Simulation summary

PBEsol on HSE06 geometries predicts that a Si dangling bond (backed by three Si, a centre of the Pb family) (charge -1; 0.6 Å into the Si from the interface; nearest its centre are Si at 0.0 Å, Si at 2.3 Å and Si at 2.4 Å) in a stack of nitrided SiO2/Si(110) (remark: atoms' shifts narrowly missed their lab check; one small model of the interface) has a mean initial-state Si 2p core-electron binding energy shift (ΔCEBE) induced by the defect on 3 atoms lying 3.8 Å from its centre of -0.37 eV, a defect-induced initial-state Si 2p CLS of a single atom at 3.9 Å from the centre of the defect of -0.34 eV, a defect-induced initial-state O 1s CLS of a single atom at 3.9 Å from the centre of the defect of -0.33 eV, an initial-state Si 2p BE shift due to the defect for the atom with the lower of 2 distinct values 4.0 Å from its center of -0.37 eV, a defect-induced initial-state Si 2p binding-energy shift for one atom 4.0 Å from the defect center (higher-valued of 2 site types at that distance) of -0.31 eV and a mean initial-state O 1s core-electron binding energy shift (ΔCEBE) induced by the defect on 2 atoms lying 4.0 Å from its centre of -0.34 eV.